wurtzite AlN (space group P63mc), Ge on Al's site next to interstitial N, in its lowest form at each charge; HSE06 hybrid DFT (remark: not checked against measurements); P_min (q = -2, E_F at VBM), lowest principal value of the elastic dipole tensor P_ij (P > 0 for expansion): 11.5 eV; intermediate principal value of the force dipole tensor (elastic dipole, positive for dilation of the crystal) in the -2 charge state, E_F at the valence band top: 17.9 eV; highest principal component of the elastic dipole tensor, P_max (charge state -2, Fermi level at the valence band maximum, positive for expansion of the host): 28.3 eV
aqueous cleavage of the Si-O bond of Si(OSiH3)2(CH3)-OSiH3 (a cluster model of a low-k organosilicate) by H2O2 (keeping its O-O bond), 3 additional explicit water molecules, 1 M etchant, associative mechanism; ωB97M-V/C-PCM//B3LYP-D4 (remark: this method missed its lab check; in ωB97M-V/SMD it lies below a neighboring minimum, so is no barrier from that side); relative Gibbs free energy of TS1 (Si-O bond forming and 2 H transfers, 25 °C, separated reactants set to zero): 113.7 kJ/mol; G_rel of the second TS (Si–O bond rupture with 2 H transfers, 25 °C, isolated reactants = 0): 116.0 kJ/mol
elementary step MoO(NH₂)Cl₂* → MoO(NH)Cl₂* + H* on β-Mo₂N(001) (Mo/N termination); r²SCAN+rVV10//rev-vdW-DF2 (remark: the same calculation in rev-vdW-DF2 missed its lab check); forward activation barrier from the adsorbed reactant: 1.46 eV
rutile TiO2 with 2 Al for Ti and 1 O vacancy in 16 formula units, lowest arrangement found, (110) film at 0% biaxial strain, space group Fmm2, the ideal rutile cell's axes a ≤ b; PBEsol on r²SCAN+rVV10 geometries (remark: not checked against measurements; for one orientation of the dopants); avg. O Born effective charge (BEC, aa component): -2.73 e; average Born dynamical charge of O along b: -2.73 e; mean Z*_cc(O): -3.44 e
LaIr₅ (space group P6/mmm), structure optimized with r2SCAN; HSE06 + Boltzmann transport with a constant mean free path (remark: not checked against measurements); Δρ_⊥/ρ_0 (orbital, averaged over three axes, Bλ = 100 T·nm): 3.0 %; Δρ_⊥/ρ_0 (orbital, averaged over three axes, Bλ = 1000 T·nm): 64 %; orbital Δρ_∥/ρ_0 averaged over three axes at Bℓ = 100 T·nm: 1.4 %; orbital Δρ_∥/ρ_0 averaged over three axes at Bℓ = 1000 T·nm: 24 %
clean Si(001)-2×1, with its top two layers of Ge, reaction GeH4(g) → GeH3* + H* (dissociative adsorption) at the two atoms of one dimer (bare Ge and bare Ge), 2.36 nm² cell; transition-state theory on HSE06-D3(BJ)//r²SCAN+rVV10 (remark: r2SCAN+rVV10 missed its lab check on barriers); log₁₀ of the rate of crossing the barrier from the gas, per free site, in s⁻¹, at p = 1 Torr and T = 400 °C: 0.7; log₁₀ of the rate of crossing the barrier from the gas, per free site, in s⁻¹, at p = 1 Torr and T = 600 °C: 1.3; log₁₀ of the rate of crossing the barrier from the gas, per free site, in s⁻¹, at p = 1 Torr and T = 800 °C: 1.7; log₁₀ of the rate of crossing the barrier from the gas, per free site, in s⁻¹, at p = 1 Torr and T = 1000 °C: 2.1; log10 of the rate constant in s⁻¹ from the adsorbed state at 400 °C: 6.8; log10 of the rate constant in s⁻¹ from the adsorbed state at 600 °C: 8.0
substitutional O on one Al site 2.9 Å below the Al-terminated NiAl(100) surface, optimized geometry has O off its nominal site; BEEF-vdW on rescaled rev-vdW-DF2 geometries (remark: the same calculation in rev-vdW-DF2 missed its lab check on pure metals; the clean slab may be magnetic; run without spin, though it may be magnetic; metastable, as a structure with a displaced host atom lies lower); substitution energy of O for Al (O referenced to gas-phase H₂O minus H₂, Al to solid Al): 2.48 eV
SrIrP (space group P213), r2SCAN structure; LAK; mean Fermi velocity v_F: 5.19 ×10⁵ m/s
amorphous In-Ga-Zn-O (In:Ga:Zn = 1:1:4), O atom (bonded to 1 Ga and 2 Zn; 1.73 Å from the defect) at interstitial H (charge -1; as a hydroxyl; nearest metals Zn at 2.5 Å, Zn at 2.5 Å, Zn at 2.5 Å, Zn at 2.6 Å and Zn at 3.1 Å); LAK on r²SCAN geometries (remark: such values missed their lab check; a learned potential made the glass; metals trap two of the electrons, and in HSE06 such forms are almost never as stable as charge +1); oxygen-17 quadrupolar coupling C_Q: 2.18 MHz
amorphous phosphosilicate with a 1:8 phosphorus-to-silicon atom ratio (represented by Si₃₂P₄O₇₄), one Xe atom, at the bottleneck of one simulation cell, within a ring of 8 Si and 8 O, centered 1.81 Å from the nearest atom of the unperturbed glass, shortest contact Xe···O 2.74 Å; r²SCAN+rVV10 (remark: the glass is a bond-switching model); length of the diffusive jump over the energy barrier: 5.0 angstrom; maximum net host-atom displacement Δr_max for the jump: 0.8 angstrom; hopping barrier for that one jump from its shallower minimum, using coarser settings: 1.75 eV; energy barrier for that single jump from its lower-energy side at coarser settings: 1.89 eV
an O vacancy in amorphous Ga-Zn oxide (Ga:Zn = 1:2), mean over samples; DD-PBE0 (remark: a learned potential made the glass; not checked against measurements); minimax barrier for long-range diffusion starting at the lowest-energy site, charge state +2: 1.58 eV
the aqueous cleavage of the Si-N bond of Si(NH2)3-NHSiH3 (a cluster model of silicon nitride) by water (helped by H3PO4), 3 further explicit waters, etchant at 1 mol/L, associative path; ωB97M-V/SMD//B3LYP-D4 (remark: this method missed its lab check); ΔE(IM3, adduct) relative to separated reactants: -152.5 kJ/mol; E_el(TS4, H transfer) − E_el(separated reactants): -116.3 kJ/mol; ΔE(INT4, adduct) vs. separated reactants: -119.7 kJ/mol; electronic energy of the fifth transition state relative to the separated reactants (H transfer): -108.8 kJ/mol; electronic energy of INT5 (adduct) relative to the isolated reactants: -127.1 kJ/mol; electronic energy of the sixth transition state relative to the separated reactants (Si-N breaks): -87.1 kJ/mol